Calculated properties

CuCd2GaTe4 [Pmn21] by GW (G0W0 from r²SCAN) (remark: doubtful) → k (589 nm) 0.306
BaLiBi [No. 194] by HSE06 hybrid DFT → cell volume per atom 33.3 A^3/atom
Ir3Co [No. 44], spins parallel by HSE06 hybrid DFT → magnetization M 0.73 Bohr magnetons per atom
InGeSb [No. 186] by TM → DOS near E_F (about ±0.2 eV) 0.391 states/eV per atom
argyrodite Li6PO5Br by HSE06+BSE → binding energy E_b of the lowest-energy direct exciton 0.850 eV, lowest optically allowed excitonic transition energy 6.248 eV, refractive index at 589 nm including excitonic effects 1.774
La2Ni2In [No. 127], +2.4% biaxial strain in the (100) plane by r2SCAN meta-GGA → cell volume per atom 23.0 A^3/atom
Ti3Cu4 [No. 139], -1.2% biaxial strain in the (001) plane by EAM (force field) (remark: doubtful: it relaxed to a cell whose proportions differ from the given one's by over 8%) → elastic strain energy 0.891 meV atom⁻¹, ⟨σ_∥⟩ (tension positive) -0.810 GPa
titanite-type CaGe2O5 [No. 15], at 12 GPa by DFT (PBEsol) → electron effective mass m* 0.36 m_e
TiMnAu4Zn2 [P4/mmm] by r2SCAN meta-GGA → calculated band gap E_g 0.00 eV
TaPd7 [C2/m] by r²SCAN-L → optical reflectivity at a wavelength of 589 nm 64.80 %, n(589 nm) 3.494, k (589 nm) 4.417, n(193 nm) 0.924, k (193 nm) 1.847
BaCu2Se2 [No. 62], -1.2% biaxial strain in the (001) plane by r2SCAN meta-GGA → electron effective mass m* 0.22 m_e
Sc2FeZn4Ge2 [No. 139], spins alternating (001) planes by r2SCAN meta-GGA → magnetization M 0.00 Bohr magnetons per atom